* NiAl (nickel monoaluminide) (space group R-3m): PET-OMat-S (machine-learned potential) enthalpy of formation -0.40 eV per atom [observed: NiAl (Pm-3m): formation enthalpy = -118.4 kJ/mol]
* Ge3SnSi2N8 (space group Pm): PBE+D2 (remark: doubtful: it includes the strain energy of another functional's geometry) enthalpy of formation -0.37 eV per atom
* titanium silver sulfide Ti3AgS3 (space group P6_3/mmc): DFT-PBEsol (remark: doubtful: it includes the strain energy of another functional's geometry) enthalpy of formation -0.91 eV per atom
* sodium lithium niobium oxide NaLi3Nb4O12 (space group R3): SevenNet-l3i5 (machine-learned potential) enthalpy of formation -2.45 eV per atom